Computed values

## ZrSc3Sb2 (P-4m2, No. 115)
PBEsol results
near-Fermi-level density of states (DOS, window half-width ≈ 0.4 eV): 0.861 states/eV per atom

## CrZrBa2O6 (I4/mmm, No. 139), neutral oxygen vacancy (VO), 30 atoms/cell
r2SCAN results
near-Fermi-level density of states (DOS, window half-width ≈ 0.4 eV): 0.243 states/eV per atom
spin polarisation in the vicinity of the Fermi level: 100 %
total spin moment per cell: 8 μB
highest spin magnetic moment among all atomic sites: 2.267 μB

## Ir4MnY2Si3 (P-4m2, No. 115), neutral yttrium vacancy (VY), 30 atoms/cell
PBEsol results
remark: not the ground state
near-Fermi-level density of states (DOS, window half-width ≈ 0.4 eV): 0.590 states/eV per atom
spin polarisation in the vicinity of the Fermi level: -10.93 %
total spin moment per cell: 6.344 μB
highest spin magnetic moment among all atomic sites: 2.176 μB

## Al3CuNiRu (P3m1, No. 156), neutral copper vacancy (VCu), 36 atoms/cell
r2SCAN results
near-Fermi-level density of states (DOS, window half-width ≈ 0.4 eV): 0.438 states/eV per atom

## Sn2Ti2Sc2O (I4/mmm, No. 139), neutral nitrogen in an interstitial position (N(i)), 35 atoms/cell
r2SCAN results
near-Fermi-level density of states (DOS, window half-width ≈ 0.4 eV): 0.740 states/eV per atom

## SnPd5 (Cmmm, No. 65), neutral palladium vacancy (VPd) (site 3 of 3), 36 atoms/cell
PBEsol results
near-Fermi-level density of states (DOS, window half-width ≈ 0.4 eV): 0.743 states/eV per atom

## Sr4Au2N (I4/mmm), neutral Sr vacancy (10-fold site), 35-atom cell
HSE12s results
near-Fermi-level density of states (DOS, window half-width ≈ 0.4 eV): 0.428 states/eV per atom

## BiSbAs2 (R3m), Ge substituting for Sb, 1 in 7
r2SCAN+D3(BJ) results
near-Fermi-level density of states (DOS, window half-width ≈ 0.4 eV): 0.156 states/eV per atom

## Ni4Ta5P4 (P-1, No. 2), aluminum on the nickel site (AlNi), on 1 of 8 sublattice sites
r2SCAN results
near-Fermi-level density of states (DOS, window half-width ≈ 0.4 eV): 0.339 states/eV per atom

## Mo2WO6 (P42/mnm, No. 136)
r2SCAN results
near-Fermi-level density of states (DOS, window half-width ≈ 0.4 eV): 0.348 states/eV per atom

## silver (Fm-3m, No. 225), substitutional rhenium atom (ReAg), on 1 of 27 sublattice sites
AM05 results
remark: doubtful
near-Fermi-level density of states (DOS, window half-width ≈ 0.4 eV): 0.377 states/eV per atom
total spin moment per cell: 2.412 μB
highest spin magnetic moment among all atomic sites: 1.826 μB

## Ti2HfN3 (P4/nmm, No. 129), neutral nitrogen vacancy (VN) (next to 1 Hf and 5 Ti), 48 atoms/cell
HSE06 results
near-Fermi-level density of states (DOS, window half-width ≈ 0.4 eV): 0.325 states/eV per atom

## ordered Ge0.5Si2Sn0.5C2 (Cm, No. 8), gallium on the germanium site (GaGe), on 1 of 5 sublattice sites
PBEsol results
near-Fermi-level density of states (DOS, window half-width ≈ 0.4 eV): 0.095 states/eV per atom

## InMg7 (C2/m, No. 12)
r2SCAN results
near-Fermi-level density of states (DOS, window half-width ≈ 0.4 eV): 0.384 states/eV per atom

## alpha-yttrium dicarbide
BEEF-vdW results
near-Fermi-level density of states (DOS, window half-width ≈ 0.4 eV): 0.270 states/eV per atom

## RuHfSc4 (P4/mmm, No. 123), tungsten on the scandium site (WSc) (13-fold site), on 1 of 16 sublattice sites
r2SCAN+SOC results
near-Fermi-level density of states (DOS, window half-width ≈ 0.4 eV): 0.998 states/eV per atom